DFT results

## cubic Cr4MoSc (space group F-43m, #216)
HSE results
E_f: 0.82 eV/atom